Computed values

CoRhSi [Pnma] (double counting: fixed, bands: r2scan, kelvin: 600) was studied in r2SCAN+DMFT at 600 K with a fixed double counting, where its relative DMFT spectral weight of the magnetic ions at the poorer gap edge (taken as 0 for no gap or a gap set by a wide band) equals 0.00 %.
tetragonal Mn2Nb3Ge [I4_1/amd, tetragonal] (double counting: fixed, bands: r2scan, kelvin: 600) was studied in r2SCAN+DMFT at 600 K with a fixed double counting, where its relative DMFT spectral weight of the magnetic ions at the poorer gap edge (taken as 0 for no gap or a gap set by a wide band) equals 0.00 %.
Within PBEsol+DMFT at 600 K, monoclinic Ta17CrN9 [Cm, monoclinic] (double counting: following, bands: pbesol, kelvin: 600) is found to have a relative DMFT spectral weight of the magnetic ions at the poorer gap edge (taken as 0 for no gap or a gap set by a wide band) of 0.00 %.
Within r2SCAN+DMFT at 600 K with a fixed double counting, orthorhombic NiCoLa12Sb10Te2 [Pmm2, orthorhombic] (double counting: fixed, bands: r2scan, kelvin: 600) is found to have a relative DMFT spectral weight of the magnetic ions at the poorer gap edge (taken as 0 for no gap or a gap set by a wide band) of 0.00 %.